First-principles data

## SnCo4Ge7 [P-43m, #215]
HSE06 results
mean density of states in a window of roughly ±0.4 eV centred on EF: 0.420 states/eV per atom
Γ-point frequency of the computational cell's topmost phonon branch: 261.0 cm⁻¹
excess enthalpy over a mechanical mixture of Fm-3m CoSn2 and Fm-3m CoGe2: 26.62 meV atom⁻¹

## Na2RbPS4 [I-42m]
r2SCAN results
hole conductivity effective mass (directional harmonic mean): 1.647 m₀

## SnSi3 [Pmm2]
PBEsol results
mean atomic volume: 23.1 Å³/atom

## GaCuRhTi [F-43m, #216], +2.4% biaxial (111) strain at constant perpendicular cell length
LDA results
mean density of states in a window of roughly ±0.2 eV centred on EF: 0.840 states/eV per atom
average Fermi velocity: 2.745 10⁵ m/s

## Hf3TaC4 [Pm-3m, #221]
PBEsol results
theoretical E_gap: 0.00 eV

## MgCa2AsClI2 [Pm, #6]
PBEsol results
remark: doubtful
hole conductivity effective mass (directional harmonic mean): 1.006 m₀

## K3CsH4O4 [P1, #1]
PBEsol results
remark: doubtful: it relaxed to a cell whose proportions differ from the given one's by over 8%
aggregate compressional wave velocity VP: 3.712 km s⁻¹
speed of sound (shear waves, polycrystal): 1.954 km s⁻¹
Debye characteristic temperature from elastic data: 266.6 K

## lithium metastannate (Li2SnO3) [Cmmm, #65], [100] axis strained by +2.4%, remaining dimensions unchanged
HSE06 results
wavenumber of the lowest-lying optical phonon at the Brillouin zone centre (negative if imaginary): 232.1 cm⁻¹